Calculated properties

formula  case  theory  remark  ¹⁷O quadrupolar coupling constant C_Q [MHz]  electric field gradient asymmetry parameter
a-InGaZnO$_4$ at a low density of 5.24 g/cm³  O atom (neighbours Zn at 1.83 Å (which has 4 O), Zn at 1.95 Å (4 O), In at 2.13 Å (5 O); 2.4 Å from the defect) at interstitial H (charge -1; as H on metal; nearest metals In at 1.8 Å, In at 1.9 Å, Zn at 2.8 Å, Zn at 3.0 Å and Zn at 3.3 Å)  LAK on r2SCAN geometries  such values missed their lab check; a learned potential made the glass; usually not the lowest form at this charge; includes a lasting rearrangement of the glass  4.82  0.04